First-principles data

Within optB88-vdW, Au6 Nb2 Ta1 [#166] is found to have a DOS near EF (about ±0.2 eV) of 0.315 states/eV per atom. C3 Ge1 Si3 Sn1 [#38] was studied in SCAN, where its DOS near EF (about ±0.2 eV) equals 0.081 states/eV per atom. Mo2GaC MAX phase [#194] was studied in DFT (PBEsol), where its DOS near EF (about ±0.2 eV) equals 0.553 states/eV per atom. Within rev-vdW-DF2, Al1 Mo6 Si1 [#200] is found to have a DOS near EF (about ±0.2 eV) of 0.508 states/eV per atom. Mg2 Pd3 Sb1 [#164] was studied in r2SCAN+D3(BJ)-ATM, where its DOS near EF (about ±0.2 eV) equals 0.345 states/eV per atom. Within r2SCAN+rVV10, kagome FeGe (-3.6% strain applied along the [1-100] axis) is found to have a DOS near EF (about ±0.2 eV) of 0.550 states/eV per atom, a spin polarization near the Fermi level of -0.29 %, a maximum local spin moment of 2.327 μB, a total energy per atom referenced to zero strain of 14.01 meV/atom and a σ_uniaxial (tensile > 0) of -8.428 GPa. Measurements on unstrained FeGe (hexagonal, P6/mmm) find an ordered moment of 1.67 μB (for Fe, 4.2 K). Al2 B2 La1 [#164] was studied in rMS-RPBEl, where its DOS near EF (about ±0.2 eV) equals 0.482 states/eV per atom. Pt1 Ru1 [#123] was studied in DFT (PBEsol), where its DOS near EF (about ±0.2 eV) equals 1.339 states/eV per atom and its avg. Fermi velocity vF equals 4.839 10⁵ m/s. Within WC, Ta2V3Ni [R-3m] is found to have a DOS near EF (about ±0.2 eV) of 1.153 states/eV per atom. Within BLYP, Al2 As1 In2 N3 [#6] (-3% biaxial strain in (001), no Poisson relaxation) is found to have a DOS near EF (about ±0.2 eV) of 0.182 states/eV per atom, a total energy per atom referenced to zero strain of 21.03 meV/atom and an avg. in-plane stress (+ = tension) of -7.237 GPa. Within HSE06 hybrid DFT, Mn1 Mo1 Ta8 [#2] (external pressure of 10 GPa) is found to have a DOS near EF (about ±0.2 eV) of 0.695 states/eV per atom. Ga1 La1 Zn1 [#12] (lattice fixed to that of LaGaAl) was studied in vdW-DF-cx, where its DOS near EF (about ±0.2 eV) equals 0.700 states/eV per atom. TiRuGa [Imma] was studied in HSE06 hybrid DFT, where its DOS near EF (about ±0.2 eV) equals 0.821 states/eV per atom. Within HSE06 hybrid DFT, ordered W1.5Mo0.5CSi [#156] is found to have a DOS near EF (about ±0.2 eV) of 0.413 states/eV per atom. Within DFT-LDA, Ag1 Cu1 La2 Si2 [#187] is found to have a DOS near EF (about ±0.2 eV) of 0.540 states/eV per atom. Within WC, Mn1 Mo1 V2 [#216] is found to have a DOS near EF (about ±0.2 eV) of 0.564 states/eV per atom and an avg. Fermi velocity vF of 4.812 10⁵ m/s. Within DFT-LDA, Sb1 Ti1 Zr1 [#107] is found to have a DOS near EF (about ±0.2 eV) of 1.040 states/eV per atom and an avg. Fermi velocity vF of 2.443 10⁵ m/s. Mo5CuAl2 [P-4m2] was studied in HSE06 hybrid DFT, where its DOS near EF (about ±0.2 eV) equals 0.476 states/eV per atom. Within DFT (PBEsol), NiAs-type TiS (-1.6% biaxial strain parallel to (10-10)) (remark: doubtful: the average over energy may be far from the value at the Fermi level itself, and can even change the other way) is found to have a DOS near EF (about ±0.2 eV) of 0.563 states/eV per atom. ordered Ta3Te1.5S0.5 [#38] (-1% strain applied along the [010] axis) was studied in vdW-DF, where its DOS near EF (about ±0.2 eV) equals 0.587 states/eV per atom. Cd1 In2 La1 Zn1 [#119] was studied in OFR2, where its DOS near EF (about ±0.2 eV) equals 0.276 states/eV per atom. Ge1 Ir1 [#129] was studied in r2SCAN+rVV10, where its DOS near EF (about ±0.2 eV) equals 0.677 states/eV per atom and its avg. Fermi velocity vF equals 4.762 10⁵ m/s. Au1 Ga2 [#72] was studied in DFT (PBEsol), where its DOS near EF (about ±0.2 eV) equals 0.311 states/eV per atom, its free-carrier plasma energy averaged over all directions equals 6.710 eV and its directionally averaged resistivity–mean free path product equals 11.55 10⁻¹⁶ Ω m². Within HSE06 hybrid DFT, CsCl-type RhZn is found to have a DOS near EF (about ±0.2 eV) of 0.354 states/eV per atom and an avg. Fermi velocity vF of 9.531 10⁵ m/s. Within r2SCAN+SOC, Pb1 S2 Te2 Zn3 [#160] is found to have a DOS near EF (about ±0.2 eV) of 0.213 states/eV per atom. Within OFR2, YAgCuIn [F-43m] (on the lattice of ScAgCuIn) is found to have a DOS near EF (about ±0.2 eV) of 0.311 states/eV per atom and an avg. Fermi velocity vF of 7.369 10⁵ m/s. Al1 Nb1 Ru1 [#187] was studied in r2SCAN meta-GGA, where its DOS near EF (about ±0.2 eV) equals 0.822 states/eV per atom and its avg. Fermi velocity vF equals 4.129 10⁵ m/s. Al4 Sr1 Y1 [#216] (-0.5% biaxial strain parallel to (110)) was studied in HSE12s+SOC, where its DOS near EF (about ±0.2 eV) equals 0.477 states/eV per atom, its total energy per atom referenced to zero strain equals 0.549 meV/atom and its avg. in-plane stress (+ = tension) equals -0.787 GPa. N3 V1 W2 [#8] (lattice fixed to that of TaW2N3) was studied in TASK, where its DOS near EF (about ±0.2 eV) equals 0.560 states/eV per atom. Within DFT-LDA, Al1 Cu4 Mg1 [#216] (lattice fixed to that of MgCu4In) is found to have a DOS near EF (about ±0.2 eV) of 0.474 states/eV per atom. L12 TiPd3 (+3% strain applied along the [111] axis) was studied in DFT (PBEsol) (remark: doubtful: the average over energy may be far from the value at the Fermi level itself, and can even change the other way), where its DOS near EF (about ±0.2 eV) equals 0.587 states/eV per atom and its avg. Fermi velocity vF equals 2.048 10⁵ m/s. As1 Ta1 [#71] was studied in DFT (PBEsol), where its DOS near EF (about ±0.2 eV) equals 0.529 states/eV per atom, its avg. Fermi velocity vF equals 4.935 10⁵ m/s, its free-carrier plasma energy averaged over all directions equals 4.773 eV and its directionally averaged resistivity–mean free path product equals 12.11 10⁻¹⁶ Ω m².